DFT results

A two-dimensional crystal of rhombohedral GeTiO3 (R-3) (2 layers) was studied in rev-vdW-DF2, where its calculated min. direct gap equals 1.770 eV.
trigonal In2GaP2Sb(11-20) surface (P3m1) (8.5 Å film) was studied in GGA-PBE, where its calculated min. direct gap equals 0.908 eV.
Within PBE0@PBE, the (001) surface of rock-salt ZnO (Fm-3m) (12.8 Å film) is found to have a calculated min. direct gap of 4.490 eV. As measured, bulk ZnO (hexagonal, P63mc) has a band gap of 3.3 eV.
Within HSE06@PBE, zinc-blende SiGe is found to have a calculated min. direct gap of 2.044 eV.
A (11-20)-oriented film of SrCd2Sb2 (about 9 Å thick, with P for the outermost Sb) was studied in r²SCAN, where its calculated min. direct gap equals 0.925 eV.
LiGaGe-type LiZnSb(10-10) surface (15.5 Å film) was studied in HSE06@PBE, where its calculated min. direct gap equals 1.181 eV.
Within HSE, rhombohedral GaAl4P5 (R3m) is found to have a calculated min. direct gap of 3.010 eV.
The (001) surface of rock-salt CdS (Fm-3m) (16.2 Å film) was studied in SCAN, where its calculated min. direct gap equals 1.875 eV. In experiments on bulk CdS (hexagonal, P63mc), the band gap is 2.42 eV.